{"compound": "the gas-phase ion-pair formation e⁻ + SiF(OEt) → Si(OEt)⁺ + F⁻ + e⁻", "method": "CCSD(T)//ωB97X-D3(BJ)", "remark": "not checked against measurements", "minimum energy thermochemically required for the reaction at 0 K [eV]": 9.26}
{"compound": "gas-phase reaction TiCl(NMe2)3 → Ti(NMe2)3 + Cl", "method": "r²SCAN-D4//PBE0-D3(BJ)", "DH_298 (bond dissociation enthalpy) [kJ mol⁻¹]": 496.4}
{"compound": "clean Ge(001)-2×1", "system": "reaction GeH2(g) → GeH2* (addition to dangling bonds; the Ge atom bridges the two sites) at neighbouring atoms of two dimers in one row (bare Ge and bare Ge), 2.56 nm² cell", "method": "rev-vdW-DF2//r²SCAN+rVV10", "remark": "not checked against measurements", "reaction energy from separated reactants to product [eV]": -2.15}
{"compound": "RuO adsorbate on Al-terminated RuAl(100) bearing 20.5 O atoms nm⁻²", "system": "periodic surface cell of 1.07 square nanometres", "method": "rev-vdW-DF2", "remark": "the surface itself rearranges; the layer rearranges into a higher form than its reference, and a lower one may exist; the layer has a lower arrangement that the search missed; may include a further rebuilding of the surface", "d(Ru_ads–Al_surf), shortest [angstrom]": 2.43, "d(O_ads–Al_surf), shortest [angstrom]": 1.77, "intramolecular Ru–O bond length of the adsorbed species [angstrom]": 2.05}
{"compound": "4H-SiC", "system": "P–O complex (P_C–O_i), 4H polytype, charge -1, Cs symmetry, local vibrational mode: the only one found about its light atoms, mainly a stretch of Si-O", "method": "PBEsol at r²SCAN's lattice", "remark": "the structure may be metastable in r2SCAN", "harm. freq. [1/cm]": 988}
{"compound": "amorphous InGaZnO4 of low density (5.53 g/cm³)", "system": "Zn atom (bonded to 5 O; 3.97 Å from the defect) at interstitial H (charge -1; as H on metal; nearest metals In at 1.9 Å, In at 2.3 Å, Ga at 3.2 Å, In at 3.2 Å and In at 3.3 Å)", "method": "DFT (r2SCAN)", "remark": "not checked against measurements; a learned potential made the glass; usually not the lowest form at this charge; without the cell's charged background, about 0.2 eV higher per unit of positive charge; with the core hole its sign may differ", "ΔEB(Zn 1s, initial state) with respect to the pristine-film Zn average [eV]": -0.24, "Zn 1s BE shift (initial state only, same atom, defective minus pristine) [eV]": -0.01}
{"compound": "gaseous SnF(NH2)", "system": "name: amidofluorotin", "method": "ωB97M-V//ωB97X-D3(BJ)", "cation energy change on optimisation from the neutral molecule's geometry [eV]": -0.77, "E(anion, optimized) − E(anion, neutral geometry) [eV]": -0.29}
{"compound": "Si0.5Ge0.5(100)-(2×1), with one H on each dimer atom", "system": "C atom (in C4F6; bonded to 2 C and F; one of 2 alike) of reacted hexafluorobutadiene (inserted into a surface Ge-Si bond), coverage 0.82 per nm²", "method": "r²SCAN on r²SCAN+rVV10 geometries", "remark": "one random arrangement of the alloy; other products may be lower", "Q_Bader of C (ground state) [e]": 0.56, "CLS_max − CLS_min for C 1s over like atoms (initial state) [eV]": 0.08}
{"compound": "Cu2O(100) with a bridging OH density of 5.6 nm⁻², as a model of the native oxide on Cu", "system": "reaction O-H* + HfCl4 → O-HfCl3* + HCl at a full inhibitor layer of aniline (bound by aniline + OH* → C6H6N* + H2O; 4.2 per nm²), supercell area 1.43 nm², p_gas = 10 Pa", "method": "transition-state theory on rev-vdW-DF2//r²SCAN+rVV10", "remark": "not checked against measurements; with estimated vibrations", "lg(k/s⁻¹) for the reaction starting from the adsorbed state, 250 °C": -5.5}
{"compound": "interstitial H near the interface of SiO2 on Si0.75Ge0.25(001) strained to Si", "system": "6.8 Å into the Si0.75Ge0.25 from interface 2, bonded to 1 Ge + 1 Si at charge +1, bonded to 1 Si at charge -1", "method": "HISS", "remark": "one site in one model; its depth differs with its charge; the same calculation in HSE06 missed its lab check", "effective Hubbard correlation energy U of the defect at charge 0 [eV]": -0.36}
{"compound": "amorphous hydrogenated silicon with 10 at.% hydrogen content (simulated as H12Si108)", "system": "reaction Si-Si + NH3 → Si-NH2 + H-Si of one molecule with one Si-Si bond, at one 2.45 Å bond picked for a low product, with the attacked Si bonded to 1 H and 3 Si, and the leaving Si to 4 Si at angles of 109°, 119° and 122° to the bond", "method": "transition-state theory on r²SCAN+rVV10", "remark": "not checked against measurements; a learned potential made the glass; other bonds change too; the highest of 2 saddles; includes the molecule's move from another atom, where it may react more easily; no tunnelling or back reaction", "log10 of the frequency factor in s⁻¹ at 25 °C, zero-point term included": 14.4, "common logarithm of the rate constant in s⁻¹ at T = 400 °C, given a molecule neighboring the bond": -1.2, "log10 of the frequency factor in s⁻¹ at 400 °C, zero-point term included": 13.0, "common logarithm of the rate constant in s⁻¹ at T = 900 °C, given a molecule neighboring the bond": 4.4, "log10 of the frequency factor in s⁻¹ at 900 °C, zero-point term included": 12.5}
{"compound": "MoP", "space_group": "P-6m2, no. 187", "system": "freestanding (0001) thin film (t = 1.11 nm), atomic layers: 7, termination: Mo on both faces", "method": "PBEsol + non-self-consistent spin-orbit coupling on rescaled r²SCAN geometries", "density of states at the Fermi level [states/(eV atom)]": 0.924}